Formula & Method & Reactant Si-O distance to the leaving group [Å] & Total Wiberg-Mayer bond order to the leaving ligand & Relaxed bond force constant k$_{relaxed}$ for the bond that dissociates [N/m] & sum of Bader atomic charges over the leaving ligand in the reactant [e] & Electronic dissociation energy to unrelaxed fragments [kJ/mol] \\
\hline
gas-phase reaction Si(NMe2)3(OiPr) → Si(NMe2)3 + OiPr & PBE0-D3(BJ) & 1.646 & 0.74 & 441 & -0.83 & 509 \\
gas-phase reaction Si(OH)(OtBu)3 → Si(OH)(OtBu)2 + OtBu & PBE0-D3(BJ) & 1.624 & 0.79 & 487 & -0.82 & 521 \\
the gas-phase reaction Si(NMe2)3(OSiMe3) → Si(NMe2)3 + OSiMe3 & PBE0-D3(BJ) & 1.634 & 0.75 & 462 & -0.83 & 582 \\
gas-phase reaction SiCl(OH)3 → SiCl(OH)2 + OH & PBE0-D3(BJ) & 1.620 & 0.80 & 518 & -0.81 & 556 \\